Calculated properties

compound	case	method	remark	result
α-cristobalite SiO$_2$(101) with 4.9 × 10¹⁴ Si-CH$_3$ cm⁻²	etch step (*O)3Si(CH3) + HF(g) + H2O(g) → (*O)3SiF + CH4(g) + H2O(g) (HF replacing CH3, with H2O as the proton's relay), cell area 1.63 nm²	HSE06-D3(BJ)//r2SCAN+rVV10	-	calculated electronic gap of the starting thin slab model, counting surface states 7.36 eV; highest occupied level of the slab relative to the vacuum level before reaction -8.14 eV; pre-reaction lowest unoccupied energy level of the slab with respect to vacuum -0.78 eV; calculated electronic gap of the thin slab model at the TS geometry, counting surface states 6.90 eV; calculated electronic gap of the thin product slab (surface states included, no gas-phase products present) 7.53 eV; slab HOMO energy vs. vacuum after reaction, with any gas-phase product removed -8.31 eV
Si(110) surface with each topmost Si atom bonded to one H atom	etch step (*Si)(*SiH)2Si• + HF(g) → (*Si)(*SiH)2SiF + H(g) (the dangling bond taking F from HF), cell area 1.25 nm²	HSE06-D3(BJ)//r2SCAN+rVV10	its k-points omit Γ, so the gap may be too wide	calculated electronic gap of the starting thin slab model, counting surface states 1.57 eV; highest occupied level of the slab relative to the vacuum level before reaction -5.28 eV; pre-reaction lowest unoccupied energy level of the slab with respect to vacuum -3.71 eV; calculated electronic gap of the thin product slab (surface states included, no gas-phase products present) 2.51 eV; slab HOMO energy vs. vacuum after reaction, with any gas-phase product removed -5.70 eV; E$_{LUMO}$ of the reacted slab (E$_{vac}$ = 0, any gas product removed) -3.19 eV
hydrogen-passivated Ge(100)-2×1 surface with one hydrogen atom on each dimer atom	etch step (*Ge)2GeH2 + H(g) → (*Ge)GeH3 + *Ge• (H• breaking the Ge-Ge back bond; once the site has reacted with 1 H2), cell area 1.28 nm²	HSE06-D3(BJ)//r2SCAN+rVV10	its k-points omit Γ, so the gap may be too wide	calculated electronic gap of the starting thin slab model, counting surface states 1.85 eV; highest occupied level of the slab relative to the vacuum level before reaction -5.12 eV; pre-reaction lowest unoccupied energy level of the slab with respect to vacuum -3.27 eV; calculated thin-slab band gap including surface states with the products adsorbed 0.88 eV
Si$_{0.5}$Ge$_{0.5}$(100) surface with OH on the Si atom and H on the Ge atom of every dimer, on alternating sides of the dimer row	etch step (*Ge)(*GeH)(*Si)Si(OH) + HF(g) + H2O(g) → (*Ge)(*Si)SiF(OH) + *GeH2 + H2O(g) (HF breaking the Si-Ge dimer bond, with H2O as the proton's relay), reacting Si initially bonded to O (1.66 Å), Si (2.36 Å), Ge (2.40 Å) and Ge (2.46 Å), breaking the 2.46 Å bond, cell area 1.22 nm²	HSE06-D3(BJ)//r2SCAN+rVV10	its k-points omit Γ, so the gap may be too wide; one random arrangement of the alloy	calculated electronic gap of the starting thin slab model, counting surface states 1.89 eV; highest occupied level of the slab relative to the vacuum level before reaction -4.99 eV; pre-reaction lowest unoccupied energy level of the slab with respect to vacuum -3.10 eV; calculated electronic gap of the thin product slab (surface states included, no gas-phase products present) 1.96 eV; slab HOMO energy vs. vacuum after reaction, with any gas-phase product removed -5.09 eV; E$_{LUMO}$ of the reacted slab (E$_{vac}$ = 0, any gas product removed) -3.12 eV
amorphous Si3N4 with 4.3 F and 4.3 NH per nm²	etch step (*N)3SiF + CH3F(g) → (*N)2SiF2 + *N(CH3) (CH3F breaking the Si-N back bond), at the Si that starts bonded to F at 1.58, N at 1.73, N at 1.77 and N at 1.80 Å, whose 1.80 Å bond breaks, 1.16 nm² cell	HSE06-D3(BJ)//r2SCAN+rVV10	its edge-sharing tetrahedra may be unusually reactive; one patch of a glass that a learned potential made; one site of one small amorphous model; the surface is metastable, as it has a lower form	calculated thin-slab band gap including surface states with the products adsorbed 5.03 eV